Compound & Space group & System & Method & Remark & E(pair) − E(isolated defects) [eV] \\
\hline
orthorhombic La$_3$Co$_3$Ni$_3$As$_5$P & Cmme & close dopant pair & HISS & doubtful: it includes the strain energy of another functional's geometry & -0.075 \\
triclinic Na$_6$Np$_2$O$_7$N & P1 & long dopant–dopant distance & MACE-MPA-0+D3(BJ) (machine-learned potential) & - & -0.150 \\
tetragonal Ti$_{11}$PbAl$_4$O$_2$ & P4mm & middle dopant–dopant configuration & DFT-r2SCAN & - & 0.023 \\
monoclinic Ta$_2$Nb$_5$MoAsP$_7$ & Cm & middle dopant–dopant configuration & DFT-r2SCAN & doubtful & -0.024 \\
triclinic YSc$_6$InSiN$_7$ & P1 & long dopant–dopant distance & DFT-r2SCAN & doubtful: the reference from which the result counts may be unsound & -2.031 \\
Zr10AlSn5 & C2/m & close pair & SevenNet-l3i5 (machine-learned potential) & - & -0.107 \\
triclinic Ru$_5$PdGa$_5$Pb & P1 & long dopant–dopant distance & DFT-PBEsol & doubtful: the cell, or its vacuum, may be too small for this result & -0.046 \\
triclinic Na$_2$ZrGe$_2$SO$_6$ & P1 & close dopant pair & DFT-HSE06 & doubtful: the reference from which the result counts may be unsound & 0.296 \\
monoclinic Li$_{18}$Th$_9$As$_{16}$Se$_2$ & C2/m & middle dopant–dopant configuration & DFT-HSE06 & doubtful: it includes the strain energy of another functional's geometry & 0.080 \\
Mg5InY8Ga2 & P4/mmm & middle pair & TM & doubtful: it includes the strain energy of another functional's geometry & 0.029 \\
In4Ga4SiP5Sb2 & Cm & close pair & optPBE-vdW & doubtful & -0.379 \\
rhombohedral Ta$_4$GeS$_7$ & R3m & middle dopant–dopant configuration & SevenNet-l3i5 (machine-learned potential) & doubtful: it includes the strain energy of another functional's geometry & 0.635 \\
orthorhombic Nb$_2$Mo$_2$O$_9$N & Imma & long dopant–dopant distance & PET-OMAD-S (machine-learned potential) & - & -0.076 \\
triclinic Ga$_8$PGeAs$_5$Sb & P1 & long dopant–dopant distance & DFT-PBEsol & doubtful: the reference from which the result counts may be unsound & -0.161 \\
monoclinic Rb$_2$K$_4$Tl$_2$SeCl$_7$ & C2/m & close dopant pair & MACE-MPA-0 (machine-learned potential) & - & 0.527 \\
triclinic TaMo$_{11}$Ir$_4$ & P1 & middle dopant–dopant configuration & r2SCAN+rVV10 & doubtful: it includes the strain energy of another functional's geometry & -0.004 \\
Hf3Zr13W2P18 & C2 & close pair & vdW-DF3-opt2 & doubtful: it includes the strain energy of another functional's geometry & -0.129 \\
triclinic Cd$_2$Sn$_4$Zn$_2$O$_7$N & P1 & close dopant pair & r2SCAN+D3(BJ) & doubtful: the reference from which the result counts may be unsound & 0.197 \\
trigonal In$_6$Al$_5$GeP$_{10}$Sb$_2$ & P3m1 & middle dopant–dopant configuration & DFT (LDA) & doubtful: it includes the strain energy of another functional's geometry & 0.121 \\
triclinic Zn$_4$NiP$_7$ & P1 & long dopant–dopant distance & r2SCAN+rVV10 & doubtful: the reference from which the result counts may be unsound & -1.251 \\
triclinic In$_8$PoS$_7$Se$_4$ & P1 & middle dopant–dopant configuration & DFT-r2SCAN & - & 0.014 \\
monoclinic ordered In$_3$Se$_{3.5}$S$_{0.5}$ & C2/m & close dopant pair & HSE06+D3(BJ) & doubtful: it includes the strain energy of another functional's geometry & 0.001 \\
Li2Ga22Ge3 & P1 & middle pair & PET-OMat-S (machine-learned potential) & doubtful: the cells may differ in a second way, such as a distortion that only some of them made, so their differences needn't come from the stated change & -0.550 \\
orthorhombic Pt$_4$LiCu$_{11}$ & Pmmm & middle dopant–dopant configuration & HISS & doubtful: it includes the strain energy of another functional's geometry & 0.059 \\
rhombohedral Zn$_8$AgSe$_9$ & R3m & long dopant–dopant distance & DFT-PBEsol & - & -0.105 \\
triclinic Ba$_7$Tl$_{12}$Zn$_2$S$_{14}$ & P1 & close dopant pair & PET-OMat-S (machine-learned potential) & doubtful: it includes the strain energy of another functional's geometry & -0.576 \\
YSc6Se7S & Pmm2 & far pair & PET-OMat-S (machine-learned potential) & - & 0.190 \\
triclinic Ca$_2$Hf$_2$Ge$_2$O$_9$Cl & P1 & long dopant–dopant distance & DFT-HSE06 & doubtful: it includes the strain energy of another functional's geometry & -2.924 \\
Ta$_3$Mo$_3$S$_5$NSe$_6$ & - & free-standing 2D crystal, long dopant–dopant distance & DFT (LDA) & doubtful: it includes the strain energy of another functional's geometry & -0.053 \\
monoclinic Pb$_4$Sn$_4$Se$_2$SbTe$_5$ & Cm & long dopant–dopant distance & SCAN+rVV10 & doubtful: it includes the strain energy of another functional's geometry & 0.060 \\
triclinic ordered Hg$_{0.25}$Zn$_{0.75}$Se$_{0.125}$S$_{0.875}$ & P1 & middle dopant–dopant configuration & DFT-PBEsol & - & 0.072 \\
triclinic Sc$_6$Al$_2$PO$_{11}$ & P1 & long dopant–dopant distance & MACE-MPA-0 (machine-learned potential) & - & 0.374 \\